Computed values

27R-SiC (R3m) by HSE -> calculated smallest direct gap 4.238 eV; vs measured: SiC (cubic, F-43m): smallest direct gap 6.0 eV (300 K)
Al2 Ru1 Ti1 (F$\bar{4}$3m), at 12 gigapascals by PET-OMat-S (machine-learned potential) -> lowest optical phonon at the zone centre (negative if imaginary) 211.4 cm⁻¹, mean lattice thermal conductivity at 300 K 17.51 W/(m K), mean lattice thermal conductivity at 300 K with a single isotope of each element 18.16 W/(m K)